{"formula": "MgZrIrGa", "sg": "F-43m", "xc": "HSE06 hybrid DFT", "energy of formation [eV/atom]": -0.73}